| formula | symmetry | functional | bulk elastic modulus [GPa] |
|---|---|---|---|
| In3ScAl2N6 | Cm | PET-OMAD-S (machine-learned potential) | 150 |
| Al1 B1 N1 P1 | #187 | DFT (LDA) | 82 |
| Hf1 Nb1 O4 | #14 | SevenNet-0 (machine-learned potential) | 204 |
| zinc zirconate | #161 | rigid-ion Morse (force field) | 180 |